Relaxed structures from a DFT study of P on As's site at the Ga core of the perfect 60° dislocation in GaAs (F-43m)

They can include metastable forms and reference structures, such as a clean host or a free molecule. Learned potentials proposed many of the starting structures, and made any amorphous part.

The defect in the dipole's cell (As287Ga288P, charge -2), relaxed in r2SCAN:
576
Lattice="18.9511 -19.7375 -0.8986 22.6495 19.7375 0.508 0 0 16.0337" pbc="T T T"
As 24.818 -0.43 -0.235
As 23.018 -3.708 0.004
Ga 18.337 -2.88 -0.004
Ga 25.325 -2.867 0.003
Ga 23.183 -6.17 0.136
As 16.1 -3.754 0.085
As 20.644 -16.86 0.207
Ga 23.023 -16.026 0.205
As 23.189 -13.56 0.233
As 25.607 -10.276 0.227
Ga 20.928 -9.452 0.219
As 20.875 -6.992 0.159
As 27.959 -6.919 0.201
Ga 16.266 -6.195 0.222
As 30.347 -3.433 0.171
Ga 16.119 -16.035 0.265
As 16.275 -13.58 0.325
Ga 25.554 -12.766 0.251
Ga 18.578 -12.74 0.264
As 18.623 -10.285 0.264
Ga 27.954 -9.436 0.27
Ga 30.302 -5.981 0.278
Ga 14.064 -9.484 0.386
As 14.01 -7.061 0.389
Ga 11.645 -3.017 0.416
As 11.138 -0.643 0.385
As 11.78 -10.296 0.513
Ga 32.88 -2.736 0.494
Ga 9.474 -6.368 0.623
As 7.161 -7.047 0.729
As 9.471 -3.986 0.746
As 40.433 -0.435 0.661
As 33.518 -0.317 0.722
Ga 35.92 0.438 0.676
As 36.463 2.865 0.835
Ga 5.168 -2.855 0.879
Ga 1.198 0.443 1.047
Ga 32.079 3.956 1.024
Ga 34.435 7.033 0.963
As 5.708 -0.44 1.073
Ga 8.132 0.332 1.07
As 8.821 2.742 1.137
As 32.12 6.351 1.068
P 29.901 3.151 1.195
Ga 29.813 10.283 1.17
Ga 11.359 3.451 1.274
As 11.317 6.002 1.253
Ga 13.652 6.926 1.336
Ga 27.563 7.084 1.256
As 13.659 9.445 1.28
As 27.521 9.503 1.269
Ga 25.33 13.591 1.347
Ga 25.452 3.739 1.415
As 18.408 6.15 1.414
As 25.316 6.188 1.359
Ga 20.713 6.981 1.41
As 20.671 9.443 1.382
Ga 16.003 10.273 1.354
Ga 22.974 10.282 1.357
As 23.028 12.739 1.385
As 16.066 12.759 1.357
Ga 18.424 13.558 1.4
As 25.502 16.042 1.424
As 14.446 -0.542 1.548
As 16.258 2.835 1.47
As 23.215 2.86 1.509
Ga 18.56 3.685 1.498
As 18.626 16.021 1.459
Ga 20.995 16.866 1.47
As 21.363 -0.441 1.747
Ga 16.676 0.387 1.67
Ga 23.619 0.419 1.729
As 28.29 -0.328 1.761
As 19.521 -3.716 2.021
As 26.616 -3.641 2.049
Ga 21.798 -2.881 1.98
Ga 30.271 0.97 1.97
Ga 14.933 -2.927 2.072
Ga 28.967 -2.743 2.109
Ga 19.534 -16.023 2.22
Ga 22.04 -12.733 2.238
As 22.094 -10.267 2.225
Ga 24.426 -9.449 2.221
As 17.421 -7.013 2.226
As 24.394 -6.973 2.156
Ga 19.699 -6.17 2.155
Ga 26.722 -6.123 2.18
As 17.199 -16.882 2.256
As 19.709 -13.564 2.26
Ga 15.178 -12.73 2.344
As 29.121 -10.317 2.293
Ga 17.482 -9.459 2.274
As 31.479 -6.885 2.312
As 15.198 -10.295 2.374
Ga 12.871 -6.264 2.412
As 12.751 -3.852 2.399
Ga 10.639 -9.521 2.541
Ga 33.856 -6.118 2.457
As 34.022 -3.638 2.505
As 10.614 -7.122 2.599
Ga 36.453 -2.863 2.57
As 36.983 -0.433 2.671
Ga 39.355 0.42 2.674
Ga 6.073 -6.205 2.759
Ga 8.461 -3.093 2.793
Ga 32.544 0.729 2.75
As 6.158 -3.774 2.858
Ga 35.45 3.786 2.854
As 35.537 6.21 2.944
As 2.272 -0.414 3.045
As 33.159 3.084 2.979
As 9.047 -0.727 3.097
Ga 4.648 0.438 3.076
As 5.204 2.864 3.105
Ga 7.652 3.62 3.138
Ga 28.791 3.904 3.149
Ga 30.993 7.119 3.096
As 7.761 6.111 3.161
As 28.717 6.315 3.24
Ga 10.141 6.893 3.237
As 30.965 9.521 3.152
As 12.674 2.706 3.315
Ga 12.49 10.326 3.264
Ga 26.393 10.31 3.289
As 26.425 12.745 3.335
Ga 13.148 0.238 3.432
As 26.618 2.92 3.414
Ga 14.992 3.637 3.433
As 14.881 6.121 3.363
As 21.885 6.159 3.418
Ga 17.208 6.966 3.405
Ga 24.164 7.007 3.366
As 17.182 9.442 3.367
As 24.114 9.457 3.354
Ga 19.51 10.264 3.387
As 19.573 12.729 3.402
Ga 21.9 13.566 3.399
Ga 24.431 16.892 3.444
As 19.771 2.857 3.526
Ga 22.045 3.702 3.499
As 22.098 16.024 3.463
As 17.899 -0.445 3.721
Ga 20.16 0.41 3.713
Ga 27.052 0.5 3.717
As 24.824 -0.426 3.772
As 23.019 -3.706 4.012
Ga 18.337 -2.879 4.004
Ga 25.326 -2.865 4.01
Ga 23.184 -6.169 4.144
As 16.101 -3.753 4.093
As 20.644 -16.86 4.215
Ga 23.023 -16.026 4.213
As 23.189 -13.559 4.241
As 25.607 -10.276 4.235
Ga 20.928 -9.451 4.227
As 20.876 -6.991 4.167
As 27.96 -6.918 4.209
Ga 16.268 -6.193 4.23
As 30.345 -3.432 4.181
Ga 16.115 -16.035 4.272
As 16.275 -13.58 4.333
Ga 25.554 -12.766 4.259
Ga 18.578 -12.74 4.272
As 18.623 -10.284 4.272
Ga 27.954 -9.435 4.277
Ga 30.302 -5.981 4.286
Ga 14.067 -9.481 4.394
As 14.012 -7.058 4.398
Ga 11.645 -3.018 4.424
As 11.138 -0.644 4.394
As 11.784 -10.29 4.522
Ga 32.876 -2.732 4.502
Ga 9.474 -6.369 4.631
As 7.161 -7.048 4.738
As 40.432 -0.435 4.669
As 33.502 -0.308 4.716
Ga 35.91 0.443 4.679
As 9.471 -3.987 4.755
As 36.456 2.869 4.839
Ga 5.168 -2.855 4.888
Ga 32.132 3.963 5.022
Ga 34.44 7.04 4.972
As 5.708 -0.44 5.082
Ga 8.132 0.332 5.078
Ga 1.198 0.442 5.056
As 8.821 2.742 5.145
As 32.128 6.356 5.075
As 29.895 3.114 5.164
Ga 29.814 10.282 5.179
Ga 11.36 3.451 5.283
As 11.317 6.002 5.262
Ga 13.652 6.926 5.344
Ga 27.564 7.074 5.263
As 13.659 9.445 5.288
As 27.523 9.495 5.276
Ga 25.463 3.743 5.416
As 18.408 6.15 5.422
As 25.316 6.189 5.367
Ga 20.714 6.981 5.418
As 20.671 9.443 5.391
Ga 16.003 10.273 5.363
Ga 22.974 10.282 5.366
As 23.028 12.739 5.394
As 16.066 12.759 5.365
Ga 18.424 13.558 5.409
Ga 25.33 13.592 5.356
As 25.502 16.043 5.432
As 16.257 2.835 5.479
As 23.223 2.862 5.513
Ga 18.56 3.685 5.506
As 18.625 16.021 5.467
Ga 20.995 16.866 5.478
As 14.446 -0.542 5.557
Ga 16.676 0.387 5.679
Ga 23.622 0.42 5.737
As 21.365 -0.44 5.755
As 28.274 -0.356 5.773
As 19.521 -3.715 6.029
Ga 21.799 -2.88 5.988
Ga 30.282 0.884 6.027
As 26.607 -3.654 6.057
Ga 14.933 -2.927 6.08
Ga 28.956 -2.762 6.12
Ga 19.532 -16.024 6.227
Ga 22.039 -12.735 6.246
As 22.093 -10.269 6.233
Ga 24.424 -9.453 6.23
As 17.421 -7.013 6.234
As 24.39 -6.977 6.164
Ga 19.7 -6.17 6.164
Ga 26.718 -6.132 6.189
As 17.196 -16.881 6.263
As 19.708 -13.564 6.268
As 29.121 -10.317 6.301
Ga 17.483 -9.459 6.282
As 31.478 -6.885 6.32
Ga 15.178 -12.731 6.353
As 15.198 -10.296 6.383
Ga 12.87 -6.264 6.42
As 12.751 -3.852 6.407
Ga 10.639 -9.521 6.55
Ga 33.855 -6.116 6.464
As 34.021 -3.635 6.511
As 10.614 -7.123 6.608
Ga 36.452 -2.861 6.577
As 36.976 -0.43 6.674
Ga 39.351 0.421 6.68
Ga 6.073 -6.205 6.767
Ga 8.46 -3.093 6.802
Ga 32.567 0.718 6.773
As 6.158 -3.775 6.867
Ga 35.455 3.782 6.869
As 33.164 3.079 6.995
As 35.537 6.207 6.953
As 9.047 -0.727 7.105
As 2.272 -0.414 7.054
Ga 4.648 0.438 7.084
As 5.203 2.864 7.113
Ga 7.651 3.62 7.146
Ga 30.994 7.115 7.105
Ga 28.769 3.905 7.194
As 7.761 6.111 7.169
Ga 10.141 6.893 7.245
As 30.965 9.517 7.16
As 12.675 2.706 7.324
As 28.716 6.315 7.253
Ga 12.49 10.326 7.272
Ga 26.395 10.307 7.296
As 26.426 12.743 7.342
Ga 13.148 0.238 7.441
As 26.603 2.913 7.43
Ga 14.992 3.637 7.442
As 14.881 6.122 7.371
As 21.886 6.159 7.427
Ga 17.209 6.966 7.413
Ga 24.165 7.006 7.376
As 17.182 9.442 7.375
As 24.115 9.456 7.362
Ga 19.51 10.264 7.395
As 19.573 12.729 7.41
Ga 21.9 13.566 7.408
As 19.774 2.857 7.533
Ga 22.05 3.701 7.505
As 22.098 16.024 7.472
Ga 24.431 16.891 7.453
As 17.9 -0.445 7.729
Ga 20.161 0.41 7.72
Ga 27.05 0.493 7.731
As 24.822 -0.431 7.782
As 23.017 -3.708 8.02
Ga 18.338 -2.879 8.012
Ga 25.324 -2.869 8.02
As 16.101 -3.753 8.102
As 20.642 -16.859 8.224
Ga 23.021 -16.026 8.222
As 23.189 -13.56 8.25
As 25.607 -10.277 8.244
Ga 20.928 -9.452 8.236
As 20.875 -6.992 8.176
As 27.959 -6.921 8.218
Ga 16.268 -6.193 8.239
Ga 23.183 -6.171 8.153
As 30.344 -3.436 8.19
Ga 16.119 -16.034 8.283
As 16.275 -13.579 8.342
Ga 25.553 -12.767 8.268
Ga 18.578 -12.74 8.281
As 18.623 -10.285 8.281
Ga 27.953 -9.437 8.286
Ga 30.301 -5.983 8.295
Ga 14.068 -9.481 8.403
As 14.012 -7.058 8.406
Ga 11.645 -3.018 8.433
As 11.138 -0.644 8.402
As 11.784 -10.291 8.53
Ga 32.878 -2.736 8.512
Ga 9.474 -6.369 8.64
As 7.162 -7.049 8.746
As 40.43 -0.434 8.675
As 33.517 -0.316 8.738
Ga 35.92 0.442 8.692
As 9.471 -3.987 8.763
Ga 5.168 -2.855 8.896
As 36.463 2.868 8.852
Ga 32.131 3.963 9.033
Ga 34.441 7.039 8.98
As 5.708 -0.44 9.09
Ga 8.131 0.332 9.086
Ga 1.196 0.443 9.063
As 32.129 6.355 9.085
As 8.821 2.742 9.153
As 29.894 3.115 9.194
Ga 29.814 10.28 9.187
Ga 11.359 3.451 9.291
As 11.317 6.002 9.27
Ga 27.563 7.077 9.274
As 13.659 9.446 9.296
As 27.522 9.497 9.286
Ga 25.455 3.74 9.432
As 18.409 6.15 9.431
As 25.316 6.187 9.376
Ga 13.652 6.926 9.352
Ga 20.715 6.98 9.427
As 20.672 9.442 9.399
Ga 16.003 10.273 9.37
Ga 22.975 10.281 9.375
As 23.028 12.738 9.402
As 16.065 12.76 9.373
Ga 18.423 13.559 9.417
Ga 25.331 13.589 9.364
As 25.503 16.041 9.441
As 16.26 2.835 9.488
As 23.217 2.86 9.525
Ga 18.564 3.685 9.515
As 18.624 16.023 9.474
Ga 20.994 16.867 9.486
As 14.447 -0.542 9.565
Ga 16.677 0.387 9.687
Ga 23.62 0.418 9.746
As 21.363 -0.441 9.763
As 28.275 -0.357 9.786
As 19.52 -3.716 10.038
Ga 21.797 -2.882 9.996
As 26.607 -3.656 10.066
Ga 14.933 -2.927 10.089
Ga 28.956 -2.764 10.13
Ga 30.282 0.883 10.05
Ga 19.531 -16.024 10.238
As 22.092 -10.27 10.242
Ga 24.424 -9.454 10.238
As 17.42 -7.014 10.243
As 24.389 -6.979 10.173
Ga 19.699 -6.171 10.172
Ga 26.717 -6.134 10.197
As 17.196 -16.881 10.275
As 19.708 -13.565 10.277
Ga 22.038 -12.735 10.255
As 29.12 -10.318 10.309
Ga 17.482 -9.46 10.291
As 31.478 -6.886 10.329
Ga 15.177 -12.732 10.362
As 15.198 -10.296 10.391
Ga 12.87 -6.264 10.429
As 12.751 -3.852 10.416
Ga 33.855 -6.118 10.473
As 34.023 -3.639 10.521
Ga 10.639 -9.522 10.558
As 10.614 -7.123 10.616
Ga 36.453 -2.862 10.587
As 36.984 -0.432 10.686
Ga 39.355 0.42 10.69
Ga 6.073 -6.206 10.775
Ga 8.46 -3.093 10.81
Ga 32.571 0.716 10.787
As 6.158 -3.775 10.875
Ga 35.455 3.781 10.879
As 33.165 3.078 11.005
As 35.537 6.207 10.962
As 9.047 -0.727 11.113
As 2.271 -0.414 11.061
Ga 4.647 0.438 11.092
As 5.203 2.864 11.121
Ga 30.994 7.114 11.115
Ga 7.651 3.62 11.154
Ga 28.768 3.907 11.223
As 7.761 6.111 11.178
As 30.965 9.517 11.169
As 12.674 2.706 11.332
As 28.715 6.317 11.264
Ga 10.141 6.893 11.254
Ga 12.49 10.325 11.281
Ga 26.396 10.305 11.308
Ga 13.148 0.238 11.449
As 26.602 2.911 11.442
Ga 14.993 3.637 11.45
As 14.881 6.122 11.38
As 21.887 6.158 11.436
Ga 17.208 6.966 11.421
Ga 24.166 7.005 11.386
As 17.182 9.442 11.383
As 24.115 9.455 11.372
Ga 19.51 10.264 11.403
As 19.573 12.729 11.418
As 26.426 12.742 11.352
Ga 21.9 13.566 11.416
As 19.775 2.857 11.544
Ga 22.052 3.701 11.519
As 22.098 16.024 11.479
Ga 24.431 16.892 11.46
As 17.9 -0.445 11.737
Ga 20.161 0.41 11.729
Ga 27.047 0.49 11.741
As 24.818 -0.432 11.79
As 23.016 -3.71 12.029
Ga 18.337 -2.879 12.021
Ga 25.323 -2.87 12.028
As 16.101 -3.753 12.11
As 20.644 -16.86 12.232
Ga 23.023 -16.026 12.23
Ga 20.927 -9.453 12.244
As 20.874 -6.992 12.184
As 27.959 -6.921 12.226
Ga 16.268 -6.194 12.247
Ga 23.182 -6.172 12.162
As 30.345 -3.436 12.198
Ga 16.114 -16.035 12.294
As 23.189 -13.56 12.258
Ga 25.554 -12.767 12.276
Ga 18.578 -12.741 12.289
As 18.622 -10.285 12.29
As 25.607 -10.277 12.252
Ga 27.953 -9.437 12.295
Ga 30.301 -5.984 12.304
As 16.274 -13.58 12.351
Ga 14.067 -9.482 12.411
As 14.012 -7.059 12.415
Ga 11.645 -3.018 12.441
As 11.138 -0.644 12.411
As 11.784 -10.291 12.539
Ga 32.879 -2.737 12.521
Ga 9.474 -6.369 12.648
As 40.432 -0.435 12.685
As 33.524 -0.318 12.748
Ga 35.924 0.442 12.701
As 7.161 -7.049 12.754
As 9.471 -3.987 12.772
Ga 5.168 -2.855 12.905
As 36.456 2.869 12.867
Ga 32.129 3.959 13.045
Ga 34.439 7.038 12.989
As 5.707 -0.44 13.098
Ga 8.131 0.332 13.095
Ga 1.198 0.442 13.072
As 32.127 6.353 13.095
As 8.821 2.742 13.162
As 29.89 3.119 13.224
Ga 29.813 10.281 13.195
Ga 11.359 3.451 13.299
As 11.317 6.002 13.278
Ga 27.566 7.07 13.289
As 13.659 9.445 13.305
As 27.524 9.492 13.298
Ga 25.468 3.74 13.448
As 18.408 6.15 13.439
As 25.317 6.186 13.386
Ga 13.652 6.926 13.361
Ga 20.714 6.981 13.435
As 20.671 9.443 13.407
Ga 16.003 10.273 13.379
Ga 22.974 10.282 13.383
As 23.028 12.739 13.41
As 16.066 12.759 13.382
Ga 18.424 13.558 13.425
Ga 25.33 13.592 13.371
As 25.502 16.043 13.448
As 16.258 2.834 13.495
As 23.227 2.862 13.539
Ga 18.56 3.685 13.523
As 18.626 16.021 13.483
Ga 20.995 16.866 13.495
As 14.446 -0.542 13.573
Ga 16.676 0.387 13.695
As 21.363 -0.441 13.772
As 28.269 -0.359 13.793
Ga 23.619 0.419 13.755
As 19.521 -3.716 14.046
Ga 21.798 -2.881 14.005
Ga 30.283 0.873 14.031
As 26.606 -3.656 14.074
Ga 14.933 -2.927 14.097
Ga 28.955 -2.764 14.136
Ga 19.534 -16.024 14.245
Ga 24.424 -9.453 14.247
As 24.389 -6.979 14.181
Ga 19.699 -6.171 14.181
Ga 26.717 -6.133 14.206
As 17.199 -16.882 14.282
As 19.709 -13.565 14.285
Ga 22.039 -12.735 14.263
As 22.092 -10.269 14.25
As 29.121 -10.317 14.318
Ga 17.481 -9.461 14.3
As 17.42 -7.014 14.251
As 31.479 -6.886 14.338
Ga 15.175 -12.733 14.371
As 15.197 -10.297 14.4
Ga 12.87 -6.264 14.437
As 12.75 -3.852 14.424
Ga 33.856 -6.119 14.482
As 34.025 -3.64 14.529
Ga 10.638 -9.522 14.566
As 10.614 -7.123 14.625
Ga 36.455 -2.863 14.595
As 36.985 -0.433 14.696
Ga 39.356 0.419 14.699
Ga 6.073 -6.205 14.783
Ga 8.46 -3.093 14.818
Ga 32.565 0.711 14.791
As 6.158 -3.774 14.883
Ga 35.441 3.779 14.895
As 33.146 3.076 15.026
As 35.534 6.205 14.971
As 9.047 -0.727 15.121
As 2.272 -0.414 15.07
Ga 4.648 0.438 15.101
As 5.204 2.864 15.13
Ga 30.99 7.118 15.123
Ga 7.652 3.62 15.163
As 7.761 6.111 15.186
As 30.964 9.52 15.177
As 12.674 2.706 15.34
Ga 28.803 3.889 15.287
As 28.718 6.305 15.279
Ga 10.141 6.893 15.262
Ga 12.49 10.325 15.289
Ga 26.394 10.31 15.313
As 14.881 6.122 15.388
As 21.885 6.159 15.444
Ga 17.208 6.966 15.43
Ga 24.164 7.006 15.394
As 17.182 9.442 15.392
As 24.114 9.457 15.379
Ga 19.509 10.264 15.412
As 19.573 12.729 15.427
As 26.425 12.745 15.359
Ga 21.9 13.566 15.424
Ga 13.148 0.238 15.457
As 26.62 2.915 15.461
Ga 14.992 3.637 15.458
Ga 22.046 3.701 15.523
As 22.098 16.024 15.488
Ga 24.431 16.892 15.469
As 19.771 2.857 15.551
As 17.899 -0.446 15.746
Ga 20.16 0.409 15.738
Ga 27.046 0.494 15.75
